Simulation summary

HSE06 hybrid DFT predicts that a sheet of PbSe (+1% uniaxial strain in its plane, at right angles to a shortest lattice vector) has a theoretical electronic band gap of 1.59 eV.
DFT (PBE) predicts that NaLiTaNbO6 (C2) (-1.5% uniaxial strain along [001]) has a theoretical electronic band gap of 3.83 eV.